Computed values

compound	space group	method	remark	result
P4/mmm MnAl(101) on Cmc21 Al4CO4(010)	-	r2SCAN+rVV10 with HSE06 band edges	this method failed a lab check: a barrier's change between two metals on one substrate	electron barrier 1.43 eV; hole barrier 3.78 eV
orthorhombic ScSi(010)/tetragonal ZnSnAs₂(110) interface	-	r2SCAN+rVV10 with HSE06 band edges	this method failed a lab check: a barrier's change between two metals on one substrate	electron barrier 0.159 eV; hole barrier 0.484 eV
TlPbBi	Cmc2₁	r²SCAN	-	shear modulus 8 GPa; Young's modulus 21 GPa
skutterudite IrAs₃(110) covered by zinc-blende AlSb(110)	-	r2SCAN+rVV10	-	work of separation 1.69 J/m²; shortest distance across 2.50 Å; interface dipole 0.238 eV